Calculated properties

HfTiGe2Se8 [I-4] | hybrid DFT (HSE06) | electronic density of states near the Fermi level (within about 0.4 eV) 0.154 states/eV per atom